DFT results

ordered Rb0.5Li0.5TaO3 in R32, #155, at a pressure of 20 GPa by DFT-PBEsol -> lattice constant a 5.314 Å, lattice constant c 13.50 Å, density 8.304 g/cm³, mean distance to the nearest neighbour 2.014 Å, shortest distance from Rb to its first shell of neighbours 2.511 Å, longest distance from Rb to its first shell of neighbours 2.803 Å